DFT results

ThAl₃(0001) slab (P6₃/mmc); r2SCAN; work function: 3.84 eV